Computed values

TiPtCu2 in P21/m by PET-OMat-S (machine-learned potential) -> atomic volume 13.9 Å3/atom
ordered Ba1.5Sr0.5Au2Sn in C2 by PET-MAD-S 1.6 (machine-learned potential) -> atomic volume 29.7 Å3/atom
ordered In0.5Ga0.5S in I4/mcm by PET-OMat-S (machine-learned potential) -> atomic volume 24.1 Å3/atom
GaAlInNAs2 in P1 by GGA-PBEsol -> atomic volume 19.7 Å3/atom
ordered Cd0.8Zn0.2S in Imm2 by PET-OMat-S (machine-learned potential) -> atomic volume 24.9 Å3/atom
Cu5Pt4Ge in P-1 by GGA-PBEsol -> atomic volume 13.2 Å3/atom
MnSrBa2S5O in I4mm by GGA-PBEsol -> atomic volume 23.0 Å3/atom
MgSrSe2 in R-3m by PET-MAD-S 1.6 (machine-learned potential) -> atomic volume 25.3 Å3/atom
Pt2B in Fddd by PET-MAD-S 1.6 (machine-learned potential) -> atomic volume 13.2 Å3/atom
Y6NiSiGe in P-6 by HSE -> atomic volume 25.1 Å3/atom
SnGa2MgN4 in Pmm2 by HSE -> atomic volume 12.6 Å3/atom
ordered TiS1.5Te0.25Se0.25 in Cm by r2SCAN+D3(BJ) -> atomic volume 20.6 Å3/atom